DFT results

orthorhombic platinum silicide(010) surface, film 3.6 angstroms in thickness
functional: DFT-PBE
DOS within ~0.2 eV of E_F: 0.603 states/eV per atom